Crystal & Symmetry & Case & Functional & Remark & Result \\
\hline
cubic calcium difluoride & - & N at an interstitial site (N_{i}) & DD-RSH-CAM & - & minimum N–F interatomic distance in charge state +3 1.32 Å; minimum N–F interatomic distance in charge state +2 1.32 Å; minimum N–F interatomic distance in charge state +1 1.32 Å; minimum N–F interatomic distance in charge state 0 1.39 Å; minimum N–F interatomic distance in charge state -1 2.48 Å; minimum N–Ca interatomic distance in charge state -2 2.29 Å \\
alpha-aluminium trifluoride & R-3c & N at an interstitial site (N_{i}) & r2SCAN meta-GGA & the guest may have taken a host atom's site & minimum N–F interatomic distance in charge state +3 1.41 Å; minimum N–Al interatomic distance in charge state -3 1.78 Å \\